First-principles data

rhombohedral Hf<sub>3</sub>ZrO (space group R-3) by r²SCAN → area-weighted mean surface energy from the Wulff construction 2.00 J m-2, surface area fraction of the dominant form on the equilibrium crystal shape 30 %, flatness of the crystal's equilibrium form 1, degree of elongation of the equilibrium particle shape 1.02, Wulff shape sphericity Ψ 0.96, formation energy of a 5 nm nanoparticle -0.895 eV/atom